We ran r2SCAN+D3(BJ) on R-Nb₂O₅(010) surface (C2/m) (7.6 Å film) and found that its valence band maximum below the vacuum level is 6.82 eV. When Nb2O5 (phase not stated) is measured, the ionisation energy is 7.79 eV. We ran LDA on MgCdZn₂Te₄(112̄0) surface (R3m) (11.0 Å film) and found that its valence band maximum below the vacuum level is 5.42 eV. We ran HSE06 on a neutral S antisite on the Se site (S_{Se}) (next to 2 Hf and 1 Zr) in a sheet of Hf₂ZrS₂Se₄ (27-atom cell) and found that its valence band maximum below the vacuum level is 6.43 eV. We ran HSE06 on the (010) surface of LaYS3 (P21/m) (11.9 Å film) and found that its valence band maximum below the vacuum level is 5.85 eV. We ran LDA on NaMgSb(001) surface (P4/nmm) (7.6 Å film) and found that its valence band maximum below the vacuum level is 3.41 eV. When Sc₂Ga₃AlN₆(010) surface (Cmmm) (19.2 Å film) is calculated with TM, the valence band maximum below the vacuum level is 3.81 eV. When ordered MgS₀.₅Se₀.₅(110) surface (I4̄2d) (12.3 Å film) is calculated with GAM, the valence band maximum below the vacuum level is 5.97 eV. We ran WC on a sheet of Ge4SSe3 and found that its valence band maximum below the vacuum level is 4.34 eV.